Compound  System  Method  Remark  Result
OH⁻-induced Si–N scission of Si(OSiH3)(NH2)2-NHSiH3 (SiON cluster model) in water  3 further explicit waters, etchant at 1 mol/L, associative path  r2SCAN-D4/SMD//B3LYP-D4  this method missed its lab check; the change with temperature is unreliable; ωB97M-V's Si-N barriers are far below those from measured etch rates  log10(k_Eyring/s⁻¹) per bond at 80 °C with 1 mol/L etchant 3.6
H3PO4-promoted Si–N hydrolysis of the silicon nitride model cluster Si(NH2)2F-NH2 in water  3 further explicit waters, etchant at 1 mol/L, associative path  ωB97M-V/C-PCM//B3LYP-D4  this method missed its lab check; the change with temperature is unreliable; ωB97M-V's Si-N barriers are far below those from measured etch rates  log10(k_Eyring/s⁻¹) per bond at 80 °C with 1 mol/L etchant -3.0; log10(k_Eyring/s⁻¹) per bond at 160 °C with 1 mol/L etchant -0.1
aqueous oxidation of the Si-Si bond of SiF-Si under the dimer of a nine-atom cage cut from Si(100) and capped with H (a cluster model of silicon) by peracetic acid  3 further explicit waters, etchant at 1 mol/L, multistep oxidation  r2SCAN-D4/SMD//B3LYP-D4  this method missed its lab check; the change with temperature is unreliable  log10(k_Eyring/s⁻¹) per bond at 80 °C with 1 mol/L etchant 2.5
SiON wet-etch step in which HF cleaves the Si-O bond of the model cluster Si(NHSiH3)(OSiH3)(OH)-OSiH3 in water  3 further explicit waters, etchant at 1 mol/L, associative path  ωB97M-V/C-PCM//B3LYP-D4  this method missed its lab check; the change with temperature is unreliable  log10(k_Eyring/s⁻¹) per bond at 80 °C with 1 mol/L etchant 1.6
aqueous cleavage of the Si-O bond of Si(SiH3)3-OH (a cluster model of silicon) by HF with H3O⁺  3 further explicit waters, etchant at 1 mol/L, its parts already together, direct path with no adduct  LC-ωPBE-D3(BJ)/SMD//B3LYP-D4  this method missed its lab check; the change with temperature is unreliable  decadic logarithm of the Eyring–Polanyi rate per bond in s⁻¹ at 80 °C with the pre-formed etchant complex at 1 mol dm⁻³ 4.3
Si–N bond cleavage by H2O in the hydrogen-rich nitride or polysilazane cluster model SiH2(NH2)-NHSiH3 in aqueous solution  3 further explicit waters, in pure water, associative path  r2SCAN-D4/SMD//B3LYP-D4  this method missed its lab check; the change with temperature is unreliable; ωB97M-V's Si-N barriers are far below those from measured etch rates  log10 of the per-bond transition state theory rate in s⁻¹ at 80 °C in pure H2O 1.2; log10 of the per-bond transition state theory rate in s⁻¹ at 160 °C in pure H2O 1.8
aqueous Ge–Ge bond scission in the Ge model cluster GeH2(OH)–GeH3 by HF  3 further explicit waters, etchant at 1 mol/L, associative path  r2SCAN-D4/SMD//B3LYP-D4  this method missed its lab check; the change with temperature is unreliable; ωB97M-V's barriers for Ge and SiGe are far above those from measured etch rates  log10(k_Eyring/s⁻¹) per bond at 80 °C with 1 mol/L etchant -8.4
the aqueous cleavage of the As-O bond of As(OH)2-OAs(OH)2 (a cluster model of the native oxide of a III-V compound of As) by water  3 further explicit waters, in pure water, associative path  ωB97M-V/C-PCM//B3LYP-D4  this method missed its lab check; the change with temperature is unreliable  log10 of the per-bond transition state theory rate in s⁻¹ at 80 °C in pure H2O -1.5; log10 of the per-bond transition state theory rate in s⁻¹ at 160 °C in pure H2O -0.2
aqueous oxidation of the Si-H bond of Si(OSiH3)3-H (a cluster model of silicon's native oxide) by H2O2 with HCl  3 further explicit waters, etchant at 1 mol/L, its parts already together, multistep oxidation  ωB97M-V/C-PCM//B3LYP-D4  this method missed its lab check; the change with temperature is unreliable  decadic logarithm of the Eyring–Polanyi rate per bond in s⁻¹ at 80 °C with the pre-formed etchant complex at 1 mol dm⁻³ -7.9
rupture of the silicon–carbon bond of the low-k organosilicate model compound SiF3-CH3 by the HF2⁻ anion in an aqueous medium  6 further explicit waters, etchant at 1 mol/L, associative path  r2SCAN-D4/SMD//B3LYP-D4  this method missed its lab check; the change with temperature is unreliable  log10(k_Eyring/s⁻¹) per bond at 80 °C with 1 mol/L etchant -3.3
Ge-Si bond oxidation in SiGe (modeled as a Ge(SiH3)2F-SiH3 cluster) by peracetic acid (PAA) in aqueous solution  3 further explicit waters, etchant at 1 mol/L, multistep oxidation  ωB97M-V/C-PCM//B3LYP-D4  this method missed its lab check; the change with temperature is unreliable; ωB97M-V's barriers for Ge and SiGe are far above those from measured etch rates  log10(k_Eyring/s⁻¹) per bond at 80 °C with 1 mol/L etchant -2.5
In–O hydrolysis (cluster: In(OH)F(H2O)-OIn(OH)2(H2O), model for: In2O3, reagent and solvent: water)  3 further explicit waters, in pure water, hydrolysis  PBE0-D3(BJ)/SMD//B3LYP-D4  this method missed its lab check; the change with temperature is unreliable; the metal has fewer neighbors than in many solids, so may react far more easily than its film; the metal may hold too few waters; ωB97M-V's barriers on metals are below measured ones; forms with a further bridge, which can be much lower, were left out  log10 of the per-bond transition state theory rate in s⁻¹ at 80 °C in pure H2O 6.6; log10 of the per-bond transition state theory rate in s⁻¹ at 160 °C in pure H2O 7.7
aqueous cleavage of the Si-H bond of SiH-H on an edge of a ten-atom cage cut from silicon and capped with H, as on a (100) face (a cluster model of silicon) by OH⁻  3 further explicit waters, etchant at 1 mol/L, associative path  LC-ωPBE-D3(BJ)/SMD//B3LYP-D4  this method missed its lab check; the change with temperature is unreliable  log10(k_Eyring/s⁻¹) per bond at 80 °C with 1 mol/L etchant 0.3
the aqueous oxidation of the Si-Si bond of SiH2(SiH3)-SiH3 (a cluster model of silicon) by H2SO5  3 further explicit waters, etchant at 1 mol/L, its parts already together, one-step oxidation  r2SCAN-D4/SMD//B3LYP-D4  this method missed its lab check; the change with temperature is unreliable  decadic logarithm of the Eyring–Polanyi rate per bond in s⁻¹ at 80 °C with the pre-formed etchant complex at 1 mol dm⁻³ -0.7; decadic logarithm of the Eyring–Polanyi rate per bond in s⁻¹ at 130 °C with the pre-formed etchant complex at 1 mol dm⁻³ 0.0
SiH(OSiH3)2–OSiH3 + F⁻ reaction in water (Si–O cleavage, cluster model of HSQ)  3 further explicit waters, etchant at 1 mol/L, associative path  LC-ωPBE-D3(BJ)/SMD//B3LYP-D4  this method missed its lab check; the change with temperature is unreliable  log10(k_Eyring/s⁻¹) per bond at 80 °C with 1 mol/L etchant -0.4
Si–O bond-breaking reaction of water with SiF3-OSiH3 (a cluster mimicking SiO2) promoted by F⁻(aq)  3 further explicit waters, etchant at 1 mol/L, associative path  ωB97M-V/C-PCM//B3LYP-D4  this method missed its lab check; the change with temperature is unreliable  log10(k_Eyring/s⁻¹) per bond at 80 °C with 1 mol/L etchant 3.1
aqueous-phase scission of the aluminum–oxygen bond in Al(OH)2(H2O)-OAl(OH)2(H2O) (a molecular model for Al2O3) by HCl  3 further explicit waters, etchant at 1 mol/L, its parts already together, a path on which the metal first binds the new group  r2SCAN-D4/SMD//B3LYP-D4  this method missed its lab check; the change with temperature is unreliable; the metal has fewer neighbors than in many solids, so may react far more easily than its film; the metal may hold too few waters; ωB97M-V's barriers on metals are below measured ones; forms with a further bridge, which can be much lower, were left out  decadic logarithm of the Eyring–Polanyi rate per bond in s⁻¹ at 80 °C with the pre-formed etchant complex at 1 mol dm⁻³ 4.1
water-induced splitting of the Si–N linkage of Si(OH)3-NH2 (a molecular model of silicon nitride) in aqueous media  2 further explicit waters, in pure water, associative path  ωB97M-V/C-PCM//B3LYP-D4  this method missed its lab check; the change with temperature is unreliable; ωB97M-V's Si-N barriers are far below those from measured etch rates  log10 of the per-bond transition state theory rate in s⁻¹ at 80 °C in pure H2O 1.9; log10 of the per-bond transition state theory rate in s⁻¹ at 160 °C in pure H2O 2.2
aqueous-phase Si–O bond scission via O-attack of NH2OH on the SiO2 model cluster Si(OH)3-OSiH3  3 further explicit waters, etchant at 1 mol/L, associative path  LC-ωPBE-D3(BJ)/SMD//B3LYP-D4  this method missed its lab check; the change with temperature is unreliable  log10(k_Eyring/s⁻¹) per bond at 80 °C with 1 mol/L etchant -1.9
the aqueous cleavage of the Si-Ge bond of SiH(GeH3)(SiH3)-GeH3 (a cluster model of SiGe) by HF  3 further explicit waters, etchant at 1 mol/L, associative path  LC-ωPBE-D3(BJ)/SMD//B3LYP-D4  this method missed its lab check; the change with temperature is unreliable; ωB97M-V's barriers for Ge and SiGe are far above those from measured etch rates  log10(k_Eyring/s⁻¹) per bond at 80 °C with 1 mol/L etchant -6.4
the aqueous oxidation of the Ge-Si bond of Ge(GeH3)2(OH)-SiH3 (a cluster model of SiGe) by peracetic acid  3 further explicit waters, etchant at 1 mol/L, multistep oxidation  LC-ωPBE-D3(BJ)/SMD//B3LYP-D4  this method missed its lab check; the change with temperature is unreliable; the vibrations don't confirm a saddle; ωB97M-V's barriers for Ge and SiGe are far above those from measured etch rates  log10(k_Eyring/s⁻¹) per bond at 80 °C with 1 mol/L etchant -1.7
the aqueous oxidation of the Ge-Ge bond of GeH2(GeH3)-GeH3 (a cluster model of germanium) by H2SO5  3 further explicit waters, etchant at 1 mol/L, its parts already together, one-step oxidation  PBE0-D3(BJ)/SMD//B3LYP-D4  this method missed its lab check; the change with temperature is unreliable; B3LYP-D4 and ωB97M-V disagree, so the saddle may be misplaced; ωB97M-V's barriers for Ge and SiGe are far above those from measured etch rates  decadic logarithm of the Eyring–Polanyi rate per bond in s⁻¹ at 80 °C with the pre-formed etchant complex at 1 mol dm⁻³ -6.0; decadic logarithm of the Eyring–Polanyi rate per bond in s⁻¹ at 130 °C with the pre-formed etchant complex at 1 mol dm⁻³ -4.7
the aqueous cleavage of the Si-N bond of Si(NHSiH3)3-NH2 (a cluster model of silicon nitride) by water (helped by ethylenediamine)  3 further explicit waters, etchant at 1 mol/L, associative path  ωB97M-V/C-PCM//B3LYP-D4  this method missed its lab check; the change with temperature is unreliable; ωB97M-V's Si-N barriers are far below those from measured etch rates  log10(k_Eyring/s⁻¹) per bond at 80 °C with 1 mol/L etchant 0.6
aqueous-phase scission of the germanium–oxygen bond in GeF3-OGe(OH)3 (a molecular model for GeO2) by H3PO4  3 further explicit waters, etchant at 1 mol/L, associative path  ωB97M-V/C-PCM//B3LYP-D4  this method missed its lab check; the change with temperature is unreliable  log10(k_Eyring/s⁻¹) per bond at 80 °C with 1 mol/L etchant 3.8; log10(k_Eyring/s⁻¹) per bond at 160 °C with 1 mol/L etchant 5.4